With LDA, we obtain for orthorhombic Bi3Sb2Se (Immm) (remark: doubtful: it includes the strain energy of another functional's geometry) a formation energy of -0.04 eV/atom.